Ga3PAs2 (Cm), germanium-on-phosphorus substitution, 1 of 6 replaced | DFT-PBE | lattice parameter along the a axis: 6.961 angstrom | b-axis length: 12.03 angstrom | c-axis lattice parameter: 6.972 angstrom | ⟨dNN⟩ (dopant site, 4-fold coordination): 2.444 angstrom | volume change per atom: 0.830 %